Computed values

PET-OMAD-S+D3(BJ) (machine-learned potential) gives AsIn$_{3}$PSb in P3m1 (remark: doubtful: the cell and its end members may not have kept one structure) an enthalpy of mixing ΔH$_{mix}$ from the P3m1 end members In$_{3}$P$_{2}$As and In$_{3}$Sb$_{2}$As of 22.44 meV per atom.